ordered Hg0.25Zn0.75S0.75Se0.25 (R3m) was studied in r²SCAN+SOC, where its hole mass (harmonic mean over directions) equals 0.376 m_e.
Within DFT-r2SCAN, BeZn2SeTe2 (P3m1) is found to have a hole mass (harmonic mean over directions) of 0.279 m_e.
Within rev-vdW-DF2, a two-dimensional crystal of ordered GeS0.25Se0.75 (Cmc21) (1 layer) is found to have a hole mass (harmonic mean over directions) of 0.233 m_e.
Within r²SCAN+rVV10, Ag1 I6 Na1 Te1 (R3) (remark: doubtful) is found to have a hole mass (harmonic mean over directions) of 1.441 m_e.
In3PAs2 (Imm2) was studied in DFT-r2SCAN, where its hole mass (harmonic mean over directions) equals 0.078 m_e.
Within r²SCAN+D3(BJ), a two-dimensional crystal of As1 Se2 (C2/m) (2 layers) is found to have a hole mass (harmonic mean over directions) of 0.244 m_e.
Au1 Ba2 P1 (R3m) was studied in DFT-r2SCAN (remark: doubtful), where its hole mass (harmonic mean over directions) equals 4.633 m_e.
Within SCAN+rVV10, Cd1 K3 P2 Rb1 (R3m) is found to have a hole mass (harmonic mean over directions) of 2.304 m_e and an energy of mixing from Rb4CdP2 and K4CdP2 in the R-3m structure of 3.319 meV/atom.
Within DFT-PBEsol, KAgC2 (P42/mmc) is found to have a hole mass (harmonic mean over directions) of 2.023 m_e.
Within HLE16, Al1 Ga2 In3 P6 (Cm) is found to have a hole mass (harmonic mean over directions) of 0.301 m_e.
A two-dimensional crystal of Cu2 Mo1 Se4 (I-42m) (3 layers) was studied in optPBE-vdW, where its hole mass (harmonic mean over directions) equals 0.647 m_e.
ordered BaAg2SnSe0.5S2.5Te (P1) was studied in DFT-r2SCAN, where its hole mass (harmonic mean over directions) equals 0.470 m_e.
Within DFT-r2SCAN, Ag1 Cs2 Cu1 O2 (Fmmm) (remark: doubtful) is found to have a hole mass (harmonic mean over directions) of 3.328 m_e.
ZnCd2HgTe4 (P-42m) was studied in vdW-DF-C09, where its hole mass (harmonic mean over directions) equals 0.096 m_e.
Ag1 H4 K1 Tl2 (Imm2) was studied in WC (remark: doubtful: the gap is so narrow that the bands may be inverted), where its hole mass (harmonic mean over directions) equals 0.386 m_e.
Within DFT (LDA), LiCdPSe4 (I-4) is found to have a hole mass (harmonic mean over directions) of 0.805 m_e.
A sheet of WMo4S4Se6 (Cm) (2 layers) was studied in r²SCAN+D3(BJ), where its hole mass (harmonic mean over directions) equals 1.211 m_e.
K1 N2 Ta1 (I-42d) was studied in DFT-PBEsol, where its hole mass (harmonic mean over directions) equals 0.947 m_e, its shear modulus (Hill average) equals 28.69 GPa, its Young's modulus (Hill average) equals 73.72 GPa, its elastic constant C11 equals 113.7 GPa and its elastic constant C12 equals 24.43 GPa.
Within DFT-PBEsol, Ag1 B1 Ga1 Na1 O4 (I-4) (remark: doubtful) is found to have a hole mass (harmonic mean over directions) of 1.685 m_e.
Ag3 Al1 Ga2 S5 Se1 (P1) was studied in DFT-r2SCAN, where its hole mass (harmonic mean over directions) equals 0.616 m_e and its energy of mixing from Ag3Ga2AlSe6 and Ag3Ga2AlS6 in the I-4 structure equals 4.895 meV/atom.
As2 B8 Bi3 P2 Sb1 (Pm) was studied in mBEEF, where its hole mass (harmonic mean over directions) equals 0.226 m_e.
A two-dimensional crystal of S4 Se2 Ti1 Zr2 (Cm) (2 layers) was studied in r²SCAN+D3(BJ) (remark: doubtful), where its hole mass (harmonic mean over directions) equals 0.216 m_e.
Within DFT-r2SCAN, F4 O2 Rb2 Te1 (C2/m) (remark: doubtful) is found to have a hole mass (harmonic mean over directions) of 4.615 m_e.
Within DFT-r2SCAN, Ca1 O4 Sb1 (P-1) (remark: doubtful) is found to have a hole mass (harmonic mean over directions) of 6.707 m_e.